Simulation summary

We ran HSE06-D3(BJ)//r2SCAN+rVV10 on the etch reaction PdCl2(s) + NH3(g) → PdCl2(NH3)(g) of bulk solid phase of PdCl2 in Pnnm (remark: only r2SCAN+rVV10 has a lab check's verdict) and found that its overall energy of reaction per atom etched is 1.30 eV. When P21/c HfO2 (in-plane lattice fixed to the polar phase's (101) plane at +2% biaxial strain, most stable orientation of this phase) is calculated with HSE06 on r2SCAN+rVV10 geometries (remark: not checked against measurements), the energy relative to the polar orthorhombic Pca2_1 film is 39.4 meV per formula unit. When an In atom (neighbours O at 2.12, 2.15, 2.30, 2.33, 2.39 and 2.54 Å; H at 1.84 Å; nearest metal In at 3.14 Å; 1.84 Å from the defect) at an O vacancy holding two H (charge 0; as two H on metals; the missing O was bonded to 4 In; nearest metals In at 2.0 Å, In at 2.2 Å, In at 2.3 Å, In at 2.6 Å and In at 3.7 Å) in amorphous In2O3 is calculated with r2SCAN ΔSCF (remark: not checked against measurements; a learned potential made the glass), the In 3d chemical shift in binding energy, referenced to the average of all In sites in the defect-free film is 0.26 eV. We ran transition-state theory on r2SCAN+rVV10 on the reaction [C2H5O]* + MoOCl4 → Cl* + [C2H5O]MoOCl3 at a full inhibitor layer of ethanol (bound by EtOH + OH* → C2H5O* + H2O; 5.4 per nm²), less one molecule per cell, on non-crystalline Al2O3 with 7.2 surface OH groups per square nanometer (1.11 nm² periodic slab, gas held at 10 Pa) (remark: not checked against measurements; in the adsorbed product the ligand only bridges to the surface; one patch of a glass that a learned potential made; the slab has a lower form; with estimated vibrations) and found that its E_a,des of the gaseous product at 400 °C (Arrhenius) is 0.98 eV, its log10 of the prefactor of desorption of the gaseous product in s⁻¹ at 400 °C is 18.9 and its lg(k_des/s⁻¹) for gaseous product desorption, T = 400 °C is 11.6. We ran harmonic transition-state theory on r2SCAN+rVV10//rev-vdW-DF2 on the reaction Rh(CH2CCH2)* → Rh* + CH2CCH2* on Si-terminated MnP-type RhSi(011) (axes b < a < c) (remark: the same calculation in rev-vdW-DF2 missed its lab check on barriers; a much lower path may exist) and found that its log₁₀ of the forward rate constant k_f (s⁻¹) at 200 °C is -0.2, its log₁₀ of the forward rate constant k_f (s⁻¹) at 300 °C is 2.2, its log₁₀ of the forward rate constant k_f (s⁻¹) at 400 °C is 3.9 and its log10 of the reverse rate constant in s⁻¹ at 300 °C, per site at unit coverages is 7.3. When hydrogen adatom on Si-terminated IrSi(011) (axes chosen so that b < a < c) is calculated with rev-vdW-DF2, the shortest H–Ir bond length between adsorbate and surface is 1.60 Å. We ran DFT-PBEsol on interstitial silver (Ag_i) diffusion in zincblende SiC (path: the lowest for long-range travel, charge +1) (remark: not checked against measurements) and found that its barrier height for migration is 0.99 eV. When an O atom (bonded to O and Si of the surface) of adsorbed atomic O on amorphous SiO2 with 4.1 Si-CH3 groups/nm² (adsorbate coverage of 0.69 per nm²) is calculated with r2SCAN+rVV10 (remark: one small patch, and a learned potential made the glass; at best metastable, as a reacted form is lower; a bond of the surface opens), the d(O_ads–O_surf) is 1.47 Å, the oxygen–silicon bond distance to the surface is 1.69 Å and the height above the topmost non-hydrogen atom of the adsorbate-free surface is -1.0 Å. We ran DFT-PBEsol on the band of the bend of OH bonded to Ge (2 modes per cell) at the reacting site after the step O-H* + MoO2Cl2 → O-MoO2Cl* + HCl on Ge(100)-2×1 saturated with one OH and one H per dimer (OH groups aligned on one side of the row) (A_cell = 1.3 nm²) (remark: not checked against measurements; the product may have lower forms) and found that its per-cell infrared absorption intensity for light polarized normal to the surface is 27 km/mol. When an O atom (bonded to 1 Ga at 1.85 Å and 2 Al at 1.88 to 1.92 Å; 1.1 Å into the amorphous Al2O3 from the interface) in a stack of Ga-terminated GaAs(001) capped with Al2O3 is calculated with DFT-HSE06 (remark: one small model of the interface), the ground-state intrinsic atomic orbital charge q_IAO of O is -0.83 e. When reacted H2Se (split into HSe (on Ru) and H (on Ru)) on 0.25 ML O(hcp)/Ru(0001)-(2×2) (adsorbate coverage of 0.99 per nm²) is calculated with r2SCAN on r2SCAN+rVV10 geometries (remark: other products may be lower), the adsorbate-modified work function is 4.99 eV. When an O vacancy holding one H (charge 0; as H on metal; the missing O was bonded to 2 Ga and 1 Zn; nearest metals Ga at 1.8 Å, Zn at 2.0 Å, Ga at 2.9 Å, Zn at 3.0 Å and Zn at 3.1 Å) in amorphous gallium zinc oxide with an atomic Ga:Zn ratio of 1:1 is calculated with HSE06 on r2SCAN geometries (remark: not checked against measurements; a learned potential made the glass; this form is never the stable one in HSE06), the second-moment width √M_2 of the full In, Ga and H ESR hyperfine envelope is 95.2 mT, the standard deviation of the complete electron paramagnetic resonance line shape from hyperfine coupling to all indium, gallium and hydrogen nuclei but the single largest contributor is 5.3 mT and the normalized participation ratio of the spin density (~160-atom cell) is 0.036. We ran harmonic transition-state theory on optB88-vdW//rev-vdW-DF2 on SiBr3Cl* → SiBr3* + Cl* on the Si-terminated NbSi2(10-12) surface (remark: the same calculation in rev-vdW-DF2 missed its lab check on barriers; the path may rise further; only an estimate, as no saddle converged) and found that its log₁₀ of the forward rate constant k_f (s⁻¹) at 200 °C is 7.7, its log₁₀ of the forward rate constant k_f (s⁻¹) at 300 °C is 8.5, its log₁₀ of the forward rate constant k_f (s⁻¹) at 400 °C is 9.1, its log10 of the reverse rate constant in s⁻¹ at 300 °C, per site at unit coverages is -2.6 and its log10 of the reaction probability per gas-surface collision at 300 °C is -3.5. We ran ωB97M-V//r2SCAN+rVV10 on HCl on clean GaAs(110) (adsorbed as the whole molecule, 0.74 per square nanometre) (remark: the same calculation in r2SCAN+rVV10 missed its lab check; at best metastable, as a reacted form is lower in r2SCAN+rVV10) and found that its adsorption energy (negative if bound) is -0.35 eV. When the removal of one surface atom as SiI4(g) on Si0.5Ge0.5(100)-(2×1), with one H on each dimer atom, after replacing 3.3 H per nm² by I (1.23 nm² cell) is calculated with r2SCAN+rVV10 (remark: not checked against measurements; an upper bound; one random arrangement of the alloy), the E_rem, lowest value among the sites found, any ligands sourced from the surface is 6.03 eV. We ran HSE06 ΔSCF on r2SCAN geometries on Ge on C's site next to a vacancy of C in C in Fd-3m (charge -2, atom: C with 3 C at 1.51 to 1.53 Å and 1 Ge at 2.00 Å, 2.0 Å from the defect) (remark: such values missed their lab check) and found that its change in carbon 1s binding energy from its perfect-crystal value is -3.65 eV. When N on O's site in amorphous In-Ga-Zn oxide (In:Ga:Zn = 1:1:2) (at an O site originally bonded to Zn at 1.94 Å, Zn at 2.00 Å, In at 2.12 Å, Ga at 2.14 Å, Fermi level at the conduction band minimum, against ½N2 and ½O2) is calculated with DD-PBE0 (remark: a learned potential made the glass; not checked against measurements, and a related check on crystals missed; one site in one model), the defect formation energy E^f[X^q] for q = +1 is 6.52 eV and the defect formation energy E^f[X^q] for q = -1 is 3.01 eV. We ran r2SCAN-D4//ωB97X-D3(BJ) on gaseous Mo(O2CH) (name: (formato)molybdenum) (remark: not checked against measurements) and found that its IE_v is 7.67 eV, its adiabatic ionization potential is 6.85 eV and its vertical first electron affinity is 0.79 eV. When Ir on In's site in ZnInGaO4 in R3m is calculated with r2SCAN with HSE06 band edges, the ZPL (h⁺ capture at q = 0) is 1.95 eV, the reorganization energy for hole capture by the q = 0 defect is 0.69 eV, the ⟨ħω⟩ (h⁺ capture, initial q = 0) is 61 meV, the HR factor S, lower limit (h⁺ capture, charge state 0) is 11.2, the classical activation energy for non-radiative capture of a hole by the defect with charge 0 is 0.58 eV and the emission bandwidth at 300 K for hole capture by a center of charge 0 is 0.53 eV. We ran PBE0-D3(BJ)//ωB97X-D3(BJ) on Cl atom loss from gaseous ScFCl2 to form ScFCl (remark: not checked against measurements) and found that its bond cleavage energy at 0 K is 5.16 eV. We ran ωB97X-D3(BJ) on the transition state of the gas-phase reaction MoH2Cp2 + SiCl(OSiH3)3 → MoH2CpCl + Si(OSiH3)3(cyclo[CHCHCHCHCH]) (singlet path; second reactant: a molecular model of a chloride; surface modeled: silica) and found that its imaginary frequency magnitude is 86 cm^-1 and its net Hirshfeld charge on the first reactant moiety is 0.52 e. We ran LAK on r2SCAN geometries on a Zn atom (bonded to 4 O; 3.92 Å from the defect) at an O vacancy holding two H (charge +2; as one H on metal and a hydroxyl; the missing O was bonded to 1 In, 1 Ga and 1 Zn; nearest metals Zn at 1.7 Å, Ga at 2.0 Å, In at 2.8 Å, Zn at 3.3 Å and Zn at 3.3 Å) in amorphous phase of In-Ga-Zn-O with 5:1:6 cation stoichiometry (remark: such values missed their lab check; a learned potential made the glass) and found that its ⁶⁷Zn quadrupolar coupling constant C_Q is 33.5 MHz. When the reaction TaCp(CO)4(g) + 9/2 [Al(CH3)2Cl]2(g) + 5 H2(g) → Al3Ta(s) + 6 Al(CH3)3(g) + CpH(g) + 4 CO(g) + 9 HCl(g) is calculated with ωB97M-V with measured sublimation enthalpies and rev-vdW-DF2's formation energy of the solid (remark: this method missed its lab check), the 298 K reaction enthalpy is 17.97 eV. When wurtzite GaN with Be on 25% of the cation sites and Hf on 25% of the cation sites (stress-free, one quasi-random Ga24Be12Hf12N48 cell) is calculated with DFT (LDA) (remark: the same calculation in r2SCAN+rVV10 missed its lab check), the basal-plane high-frequency permittivity ε_∞,11, 3 ∥ c is 6.36 and the ion-clamped dielectric constant parallel to c is 6.59.